DFT results

Co-Pt-Pd-Ni compound Co3Pt2Pd2Ni [P-4m2, No. 115] by EAM (force field) => shear modulus (Hill average) 62.80 GPa, Young's modulus (Hill average) 171.9 GPa, elastic constant C11 280.4 GPa, elastic constant C12 186.5 GPa, elastic constant C13 196.8 GPa, elastic constant C33 241.8 GPa